## BaLa2Ru intermetallic in R3m
HSE06 results
density of electronic states g(E) within roughly 0.2 eV on either side of the Fermi level: 0.614 states/eV per atom
⟨v_F⟩: 3.022 10⁵ m/s

## Sc2Au4Cu2B (scandium gold copper boride) in I4/mmm
r²SCAN+SOC results
density of electronic states g(E) within roughly 0.2 eV on either side of the Fermi level: 0.428 states/eV per atom

## Sc2SeTe2 in R-3m
optB86b-vdW results
density of electronic states g(E) within roughly 0.2 eV on either side of the Fermi level: 0.076 states/eV per atom

## Ni2AuGa intermetallic in P4/mmm
r2SCAN results
remark: doubtful: the average over energy may be far from the value at the Fermi level itself, and can even change the other way
density of electronic states g(E) within roughly 0.2 eV on either side of the Fermi level: 0.493 states/eV per atom
⟨v_F⟩: 2.098 10⁵ m/s

## La2Au4Zn2GaSn in C222
r2SCAN results
density of electronic states g(E) within roughly 0.2 eV on either side of the Fermi level: 0.529 states/eV per atom

## Gd3NiAg2 in P4/mmm
HSE06 results
density of electronic states g(E) within roughly 0.2 eV on either side of the Fermi level: 0.631 states/eV per atom
DOS spin polarization near E_F: 1.87 %
highest spin moment of any atom: 7.404 Bohr magnetons

## ZrAgPdAu intermetallic in Pmmm
LDA results
density of electronic states g(E) within roughly 0.2 eV on either side of the Fermi level: 0.727 states/eV per atom
⟨v_F⟩: 4.284 10⁵ m/s

## CuZn2Ge (copper zinc germanide) in P63/mmc
HSE06 results
density of electronic states g(E) within roughly 0.2 eV on either side of the Fermi level: 0.313 states/eV per atom

## rock-salt GaTe, +4.5% shear strain between [001] and [110]
v2-sregTM results
density of electronic states g(E) within roughly 0.2 eV on either side of the Fermi level: 0.424 states/eV per atom
⟨v_F⟩: 10.54 10⁵ m/s

## TiCo2ZnGe2 (titanium cobalt zinc germanide) in P-3m1
TPSS results
density of electronic states g(E) within roughly 0.2 eV on either side of the Fermi level: 0.705 states/eV per atom

## LaRhAs (lanthanum rhodium arsenide) in I41md, -2.25% biaxial strain in the (001) plane, other dimensions held
rVV10 results
density of electronic states g(E) within roughly 0.2 eV on either side of the Fermi level: 0.546 states/eV per atom

## Pd2Si in Immm, on the lattice of Cu2Si
HISS results
density of electronic states g(E) within roughly 0.2 eV on either side of the Fermi level: 0.296 states/eV per atom
⟨v_F⟩: 10.62 10⁵ m/s

## Zr3SSeTe4 in P3m1
LDA (VWN) results
density of electronic states g(E) within roughly 0.2 eV on either side of the Fermi level: 0.253 states/eV per atom

## AgY2Sc intermetallic in P4/mmm, on the lattice of MgY2Sc
PBEsol results
remark: doubtful: it relaxed to a cell whose proportions differ from the given one's by over 8%
density of electronic states g(E) within roughly 0.2 eV on either side of the Fermi level: 1.545 states/eV per atom
⟨v_F⟩: 2.291 10⁵ m/s
polarization-averaged intraband plasma energy: 3.330 eV
ω_p (basal plane): 3.654 eV
c-axis Drude plasma frequency: 2.560 eV
(ρλ)_avg over directions: 13.11 10⁻¹⁶ Ω m²

## Ta2Pd in P4/nmm, at 2 GPa
HSE12s results
density of electronic states g(E) within roughly 0.2 eV on either side of the Fermi level: 0.670 states/eV per atom

## Sr3GeO in Pm-3m, on the lattice of Ca3GeO
SOGGA results
density of electronic states g(E) within roughly 0.2 eV on either side of the Fermi level: 0.042 states/eV per atom